DFT results

cubic yttria (Ia-3, #206), O-O pair ($\mathrm{O_{i}}$–$\mathrm{O_{i}}$), charge -1, spin 1/2, about C1 symmetry | DFT-HSE06 (remark: this charge is never the stable one) | total spin population on the O atoms: 1.00 electrons | total spin population on the Y atoms: 0.00 electrons
tetragonal STO (I4/mcm, #140), substitutional Ru on the Ti site (RuTi), charge 0, spin 1, about C1 symmetry | r2SCAN on HSE06 geometries (remark: some of the distortion may be the host's own) | total spin population on the O atoms: 0.61 electrons | total spin population on the Ru atoms: 1.38 electrons | total spin population on the Sr atoms: 0.01 electrons | total spin population on the Ti atoms: 0.01 electrons
rutile titania, substitutional Rh on the Ti site (RhTi), charge +2, spin 3/2, about C2 symmetry | PBEsol on HSE06 geometries (remark: the ground state is unsure) | total spin population on the O atoms: 1.82 electrons | total spin population on the Rh atoms: 1.19 electrons | total spin population on the Ti atoms: -0.01 electrons
wurtzite ZnO (P63mc), S on O's site next to a vacancy of Zn, charge -1, spin 1/2, about Cs symmetry | r2SCAN on HSE06 geometries (remark: this charge is never the stable one) | total spin population on the O atoms: 0.48 electrons | total spin population on the S atoms: 0.43 electrons | total spin population on the Zn atoms: 0.10 electrons
m-zirconium dioxide, substitutional Pt on the Zr site (PtZr), charge -3, spin 1/2, about C1 symmetry | r2SCAN on HSE06 geometries (remark: this charge is never the stable one) | total spin population on the O atoms: 0.31 electrons | total spin population on the Pt atoms: 0.61 electrons | total spin population on the Zr atoms: 0.08 electrons